Calculated properties

Compound  Symmetry  Method  Atomic volume [Å3/atom]
Zn2Si2As3P  C2  DFT (r2SCAN)  20.8